First-principles data

| crystal | symmetry | case | method | remark | result |
|---|---|---|---|---|---|
| Ti₂HfVO₈ | Pm | - | GGA-PBE | doubtful: the gap is so narrow that the bands may be inverted | reciprocal of the direction-averaged inverse hole effective mass 4.886 mₑ |
| Sc₂InGaAl₄O₁₂ | P1 | - | GGA-PBE | doubtful | reciprocal of the direction-averaged inverse hole effective mass 5.691 mₑ |
| 2H-PbI2 | P-3m1 | - | DFT-LDA | - | reciprocal of the direction-averaged inverse hole effective mass 0.612 mₑ |
| H₄SnN₂F₂ | C2/m | 2D sheet, layer count 1 | r2SCAN+D3(BJ) | doubtful | reciprocal of the direction-averaged inverse hole effective mass 0.849 mₑ |
| LaSiGeNbO₈ | I4̄m2 | - | r²SCAN | - | reciprocal of the direction-averaged inverse hole effective mass 1.247 mₑ; arithmetic mean of the Voigt and Reuss shear moduli 72.73 GPa; aggregate Young's modulus Y (VRH) 193.5 GPa; elastic constant C11 345.4 GPa; elastic constant C12 58.49 GPa; elastic constant C13 133.1 GPa |
| InAlO₃ | Cm | - | vdW-DF-C09 | doubtful | reciprocal of the direction-averaged inverse hole effective mass 3.284 mₑ |
| CdPb₃Sn₂S₆ | Pm | - | GGA-PBE | doubtful: the gap is so narrow that the bands may be inverted | reciprocal of the direction-averaged inverse hole effective mass 0.126 mₑ |
| Zn6MoWN8 | Pm | - | PBEsol+U | - | reciprocal of the direction-averaged inverse hole effective mass 1.435 mₑ |
| NaLiTaNbO₆ | R3 | - | r²SCAN | - | reciprocal of the direction-averaged inverse hole effective mass 2.361 mₑ; Li₂TaNbO₆–Na₂TaNbO₆ mixing energy (R3 endmembers as reference) 17.71 meV atom⁻¹ |
| GaAl₄P₅ | Imm2 | - | revPBE+D3(BJ) | - | reciprocal of the direction-averaged inverse hole effective mass 0.330 mₑ |
| HfSiZrTiO₈ | Pmm2 | - | GGA-PBE | - | reciprocal of the direction-averaged inverse hole effective mass 2.234 mₑ |
| orthorhombic Sb₂Se₃ | Pnma | 2D sheet, thickness of 2 layers | optB88-vdW | - | reciprocal of the direction-averaged inverse hole effective mass 1.075 mₑ |
| In₃GaAlP₂As₃ | Cm | - | DFT-LDA | - | reciprocal of the direction-averaged inverse hole effective mass 0.339 mₑ |
| SnGeSi18 | Cm | - | SCAN | - | reciprocal of the direction-averaged inverse hole effective mass 0.242 mₑ |
| InTe | R3m | 2D sheet, thickness of 3 layers | r2SCAN+D3(BJ) | - | reciprocal of the direction-averaged inverse hole effective mass 1.105 mₑ |
| BiSb3SeTe5 | Cm | - | GGA-PBE | - | reciprocal of the direction-averaged inverse hole effective mass 0.264 mₑ |